With r2SCAN+rVV10, we obtain for the (11-20) surface of CaCu5-type SrCu5 in P6/mmm a γ_surf of 1.37 J/m².
With r²SCAN, we obtain for triclinic scandium pyrogermanate(01-1) in P-1 (remark: perhaps lowered by a distortion) a γ_surf of 0.86 J/m².
With r²SCAN, we obtain for the (201) facet of N-melilite (Y2Si3O3N4) a γ_surf of 1.80 J/m².
Calculations on the (100) surface of SrCaTl in Pnma with r²SCAN yield a γ_surf of 0.57 J/m².
With r2SCAN+rVV10, we obtain for monoclinic Cd2ZnSe3(22-1) in Cc a γ_surf of 0.62 J/m².
Calculations on orthorhombic Mg5Ag(013) in Amm2 with r²SCAN yield a γ_surf of 0.75 J/m².
With r²SCAN, we obtain for monoclinic Ba2GeP2(22-1) in P2_1/c a γ_surf of 0.53 J/m².
Calculations on tetragonal Ti2NbZn(001) in I4/mmm with r2SCAN+rVV10 yield a γ_surf of 2.18 J/m².
Calculations on orthorhombic zirconium disilicide(151) in Cmcm with r²SCAN yield a γ_surf of 1.65 J/m².
With r²SCAN, we obtain for perovskite strontium cerate(010) a γ_surf of 0.92 J/m².
Calculations on trigonal TiCo3Ga2(10-14) in P-3m1 with r²SCAN yield a γ_surf of 2.01 J/m².
Calculations on monoclinic CaGe4O9(110) in C2 with r²SCAN (remark: may be polar) yield a γ_surf of 1.22 J/m².
Calculations on the (102) surface of MgGeAs2 in I-42d with r2SCAN+rVV10 yield a γ_surf of 0.80 J/m².
With r²SCAN, we obtain for the (100) surface of Fe2TiIn in Fm-3m a γ_surf of 1.41 J/m².
With r²SCAN, we obtain for the (111) surface of Sc12Ni6Si in Im-3 a γ_surf of 1.43 J/m².
Calculations on the (0001) surface of Li2Pr2Cu15 in R-3m with r²SCAN yield a γ_surf of 1.30 J/m².